Task: estimate the GGA-PBEsol result for Be_{Ge} in lonsdaleite Ge (2.78% Be substitution).
Answer: reflectivity at 589 nm 47.11 %, real part of the complex refractive index at 589 nm 5.008, extinction coefficient at 589 nm 1.333, real part of the complex refractive index at 193 nm 0.824 and extinction coefficient at 193 nm 2.386

Q: What does r²SCAN give for Ir2SnPb7 in Cm?
A: The reflectivity at 589 nm is 62.99 %, the real part of the complex refractive index at 589 nm is 3.014, the extinction coefficient at 589 nm is 4.057, the real part of the complex refractive index at 193 nm is 0.782 and the extinction coefficient at 193 nm is 2.122.

Task: estimate the SCAN result for ZrVN2 in P4/mmm.
Answer: reflectivity at 589 nm 17.37 %, real part of the complex refractive index at 589 nm 2.172, extinction coefficient at 589 nm 0.673, real part of the complex refractive index at 193 nm 2.522 and extinction coefficient at 193 nm 1.480

Q: What does GGA-PBEsol give for Ga5N3S3 in Pmm2?
A: The reflectivity at 589 nm is 24.17 %, the real part of the complex refractive index at 589 nm is 2.908, the extinction coefficient at 589 nm is 0.262, the real part of the complex refractive index at 193 nm is 2.542 and the extinction coefficient at 193 nm is 2.232.